Calculated properties

binding of C2H2O2S²⁻ to [Ru(H2O)6]³⁺ in water to give [Ru(C2H2O2S)(H2O)4]⁺ and 2 H2O, ligand, in any protonation state: thioglycolate; r2SCAN-D4/SMD//B3LYP-D4 with 12 explicit outer waters (remark: the same calculation in ωB97M-V/SMD missed its lab check; the method's mean absolute error on like measurements is 1.9 log units); base-10 logarithm of the binding constant K at 25 °C 26.9